According to PBE0@PBE, cubic boron arsenide [F-43m] ((001) biaxial strain, ε = -1.2%) has a calculated minimum vertical band gap of 4.652 eV. Experiment gives unstrained BAs (F-43m) a smallest direct gap of 4.12 eV (298 K, ellipsometry).
At the SevenNet-0 (machine-learned potential) level, fluorite-type PtGa₂ shows an enthalpy of formation of -0.59 eV per atom.
At the rev-vdW-DF2 level, TaRuRhTi [P4mm] shows an enthalpy of formation of -0.55 eV per atom.
According to PBE, LiLa₃ [Pm-3m] has a DOS within ~0.4 eV of E_F of 1.573 states/eV per atom, a G_VRH of 8.91 GPa, a Young's modulus (Voigt–Reuss–Hill average) of 23.85 GPa, a ν_VRH of 0.339, a polycrystalline P-wave velocity of 2.643 km s⁻¹ and a v_t (polycrystal) of 1.306 km s⁻¹.